First-principles data

LAK run on Fe₂Co₂N in #123, -1.2% biaxial strain parallel to (001) finished: N(E) within ~0.2 eV of E_F = 0.530 states/eV per atom, degree of spin polarisation around E_F = -79.01 %, highest spin magnetic moment among all atomic sites = 2.876 μ_B
GGA-PBEsol run on Pd₂Cu₂InSnBi₂ in #156, shear strain of +1.12% between the [1-100] and [0001] directions finished: N(E) within ~0.2 eV of E_F = 0.353 states/eV per atom, ΔE vs. the undeformed cell = 0.401 meV atom⁻¹, shear stress = 0.559 GPa
GGA-PBE run on Ti₂Ag in #139, +2% biaxial strain parallel to (001) finished: N(E) within ~0.2 eV of E_F = 0.566 states/eV per atom, Fermi velocity averaged over the Fermi surface = 3.733 10⁵ m/s
AM05 run on LaInBi in #109 finished: N(E) within ~0.2 eV of E_F = 0.533 states/eV per atom